Computed values

formula, symmetry, case, method, calculated energy band gap [eV]
ordered Mg0.25Cd0.5Zn0.25S, #156, +1% uniaxial strain along [1-100], PBEsol, 1.44
Zn2PbMgTe4, #115, on the lattice of MgCdZn2Te4, HSE06, 1.43
WReSe4, P-6m2, -, PBE+D3(BJ), 0.00
GaB3SbAs3, #46, Cm order with 42% unlike pairs, HSE06, 1.00